Calculations on the tellurium self-interstitial (Teᵢ) in BeCd₃Te₄ (space group I4̄2m) (in the growth that favours it most) with r2SCAN+rVV10 with HSE06 band edges yield a formation energy for EF in the middle of the band gap of 1.80 eV.
Calculations on a V₅Si(010) slab (space group Cmmm) (outermost layer VSi, subsurface V) with r2SCAN yield a work function Φ of 3.96 eV.
With r2SCAN+U, we obtain for the (241) surface of Mg3VO4 (space group Cmmm) (ending in Mg3VO4 over Mg3VO4, from the bulk band edges) a valence band maximum below the vacuum level of 3.82 eV.
With HSE06, we obtain for a NaBC₄O₈(101) slab (space group Cmcm) (outermost layer a half layer of O, subsurface a half layer of O, a half layer of C, a half layer of NaB, a half layer of C, a half layer of O, a half layer of O and 2 O, from the bulk band edges) a conduction band minimum below the vacuum level of 3.58 eV.
Calculations on a SmKS₂(101̄1) slab (space group R3̄m) (outermost layer a half layer of K, subsurface S) with r2SCAN+rVV10 yield a perpendicular relaxation of the outermost potassium atoms away from the slab's central plane of 0.04 Å.
Calculations on a NiDyP(0001) slab (space group P6₃/mmc) (outermost layer a half layer of Dy, subsurface P) with r2SCAN yield a work function Φ of 2.50 eV.
Calculations on a CuPt-ordered GaAs₀.₅P₀.₅(112̄0) slab (outermost layer Ga₂AsP, subsurface Ga₂AsP) with r2SCAN yield a perpendicular relaxation of the outermost gallium atoms away from the slab's central plane of -0.43 Å, a perpendicular relaxation of the outermost arsenic atoms away from the slab's central plane of 0.32 Å and a perpendicular relaxation of the outermost phosphorus atoms away from the slab's central plane of 0.10 Å.
Calculations on a substitutional carbon impurity at the arsenic site (C_As) in LaSrAsSe (space group R3m) (in the growth that favours it most) with r2SCAN+rVV10 with HSE06 band edges yield an E_f(q = 0, EF = E_VBM) of 1.81 eV and an E_f(q = -1, EF = E_VBM) of 2.49 eV.
Calculations on selenium on the cadmium site (Se_Cd) in ordered CdSe₀.₂₅S₀.₇₅ (space group Pmn2₁) (site 4b at 0.24 0.66 0.98, in the growth that favours it most) with r2SCAN+rVV10 with HSE06 band edges (remark: further charges may be stable) yield a formation energy for EF in the middle of the band gap of 1.73 eV.
Calculations on the (001) surface of AgCoTe4 (space group C2/m) (ending in half a plane of Ag over Te) with r2SCAN+rVV10 yield a scalar surface stress ½ Tr f (positive if tensile) of 0.3 N/m.
With r2SCAN, we obtain for a Th₃Si₂(201) slab (space group P4/mbm) (outermost layer Si, subsurface Th) a scalar surface stress ½ Tr f (positive if tensile) of 1.3 N/m.
Calculations on an arsenic-site vacancy complexed with a substitutional beryllium impurity at the aluminum site (V_As–Be_Al) in zinc-blende AlAs (space group F4̄3m) with HSE06 yield a pair binding energy (isolated defects minus complex) for Be_Al′ + V_As••• -> (Be_Al-V_As)•• of 1.56 eV, a pair binding energy (isolated defects minus complex) for Be_Al′ + V_As• -> (Be_Al-V_As)× of 0.90 eV and a pair binding energy (isolated defects minus complex) for Be_Al′ + V_As× -> (Be_Al-V_As)′ of 0.54 eV.
With r2SCAN, we obtain for a ZnGeO₃ ilmenite(0001) slab (outermost layer Zn, subsurface 3 O) a perpendicular relaxation of the outermost zinc atoms away from the slab's central plane of -0.48 Å.
With r2SCAN, we obtain for the (011) surface of ZnScInS4 (space group Imma) (ending in half a plane of In over Zn) a surface energy of 0.75 J/m².
Calculations on Mg on C's site next to interstitial C in C (space group Fd-3m) with r2SCAN (remark: Mg_C–C_i(+2) has rearranged away from the named sites; Mg_C–C_i(+1) has rearranged away from the named sites) yield an ε(+2/+1) − Ev of 1.72 eV.
With r2SCAN+rVV10 with HSE06 band edges, we obtain for the gallium self-interstitial (Gaᵢ) in Ga₂BaSe₄ (space group Cccm) (remark: further charges may be stable) an ε(+1/0) − Ev of 2.75 eV and an Ec − ε(+1/0) of 0.06 eV.